orthorhombic BaFe2S4(011) surface (Cccm); r²SCAN; surface energy 0.3 J/m²
hexagonal Ti2Cu3Al(21-30) surface (P6_3/mmc); r²SCAN; surface energy 2.1 J/m²
hexagonal BaSrRuNbO6(10-10) surface (P6_3/mmc); r²SCAN; surface energy 1.4 J/m²
orthorhombic VO(120) surface (Pmmn); r²SCAN; surface energy 2.0 J/m²
tetragonal Ni2Pd4CuAu(101) surface (P4/mmm); r²SCAN; surface energy 1.6 J/m²
tetragonal Mn8Ge(301) surface (I4/mmm); r²SCAN; surface energy 1.5 J/m²
TiNiP (Pnma), (013) surface, no spin; r²SCAN; surface energy 2.0 J/m²
orthorhombic K3LiGe2Si2(010) surface (Pnma); r²SCAN; surface energy 0.4 J/m²
tetragonal LiSi2B(100) surface (P4_2/nmc); GGA-PBEsol (remark: may be polar); surface energy 1.6 J/m²
rhombohedral Li3SrCuTe3(0001) surface (R3m); r2SCAN+rVV10; surface energy 0.3 J/m²
hexagonal YScVFe3(10-12) surface (P6_3mc); r²SCAN; surface energy 1.8 J/m²
orthorhombic IrGe(101) surface (Pnma); r²SCAN; surface energy 1.8 J/m²
calcium ferrite-type CaAl2O4(111) surface (Pnma); r²SCAN; surface energy 1.7 J/m²
tetragonal ReMn2AlC(100) surface (P4/mmm); r²SCAN; surface energy 1.9 J/m²
orthorhombic Be5SiC2N2(201) surface (Pmmn); r²SCAN; surface energy 1.5 J/m²
monoclinic NaFe4In2SbO12(102) surface (P2_1/c); r2SCAN+U; surface energy 1.2 J/m²